First-principles data

[r2SCAN] NaCu2N [P4/mmm]: density = 4.051 g/cm³, mean distance to the nearest neighbour = 2.003 Å, mean distance from Cu to its 2 nearest neighbours = 1.861 Å, mean distance from Na to its 2 nearest neighbours = 2.426 Å
[PBEsol] Sc2HfGa [P4/mmm, No. 123], (110)-oriented surface, slab thickness = 4.5 Å: surface energy = 1.36 J/m2
[LDA] InSnBi [F-43m], (110) surface, 5.2 Å film (remark: doubtful: it includes the strain energy of another functional's geometry): surface energy = 0.43 J/m2
[r2SCAN] antifluorite lithia: lattice constant a = 4.572 Å; vs observed: a = 4.628 Å (antifluorite)
[HSE06] Ni6Sn7Bi [Pm, No. 6], substitutional Pb on the Sn site (Pb_Sn) (site 5 of 7), 1 in every 14 substituted: substitution energy = 0.58 eV
[PBEsol] MgZn2S3 [Cmc21]: computed band gap = 2.57 eV
[HSE06] Ru4CoIr7 [C2, No. 5]: computed band gap = 0.00 eV
[r2SCAN+D3(BJ)] NbSe2ICl [P-1, No. 2], substitutional Br on the Cl site (Br_Cl), 1 in every 6 substituted: lattice constant a = 6.645 Å, lattice constant b = 6.807 Å, lattice constant c = 7.352 Å, mean distance from the doped site to its 2 nearest neighbours = 2.746 Å, change in volume per atom = 0.939 %
[BLYP] HfZrNb2Sn2 [I4mm, No. 107], (100)-oriented surface, slab thickness = 8.0 Å: work function = 3.45 eV
[HSE06+D3(BJ)] MoVS3Se [P1], Ta substituting for Mo (next to 4 S and 2 Se), 1 in 4 (remark: doubtful: it includes the strain energy of another functional's geometry): substitution energy = -1.21 eV
[HSE06] NaSr3PbB3N6 [R-3m]: transverse speed of sound in a polycrystal = 3.005 km/s, elastic Debye temperature = 400.6 K
[MACE-MPA-0 (machine-learned potential)] MgCu2SiTe3S [Pc, No. 7]: volume = 26.2 Å³/atom